- thermal atomic layer deposition of Ru on Ru(0001) using Ru(CH2CHCHCH2)(CO)3, O3 and H2, pulsed in that order, doses: 10 Pa for 2 s then 100 Pa for 10 s then 100 Pa for 10 s, with 5 s purges: a mean-field microkinetic model on r2SCAN+rVV10//rev-vdW-DF2 (worse than guessing on published processes) (remark: this model missed its lab check; the precursor already loosens a ligand as it lands; the model has no sink for the precursor's carbon, so any that stays limits growth; self-limited growth) net Ru atom uptake per ALD cycle at 200 °C 3.7 atoms/nm², net Ru atom uptake per ALD cycle at 300 °C 4.0 atoms/nm², net Ru atom uptake per ALD cycle at 400 °C 4.0 atoms/nm²
- thermal ALD of RuSi on Ru/Si-terminated CsCl-type RuSi(110) from Ru(EtCp)2, then SiH2Cl2, doses: 10 Pa for 2 s then 100 Pa for 10 s, with 5 s purges: a mean-field microkinetic model on rev-vdW-DF2 (worse than guessing on published processes) (remark: this model missed its lab check; growth from the precursor alone may be false; the model has no sink for the precursor's carbon, so any that stays limits growth; some by-products' volatility is assumed; no growth of RuSi, with solid SiC favoured; that may be false, as this functional puts deposition too far uphill) net Ru atom uptake per ALD cycle at 100 °C 0.00 atoms/nm², net Si atom uptake per ALD cycle at 100 °C 0.00 atoms/nm², net Ru atom uptake per ALD cycle at 200 °C 0.00 atoms/nm², net Si atom uptake per ALD cycle at 200 °C 0.00 atoms/nm², net Ru atom uptake per ALD cycle at 300 °C 0.00 atoms/nm², net Si atom uptake per ALD cycle at 300 °C 0.00 atoms/nm²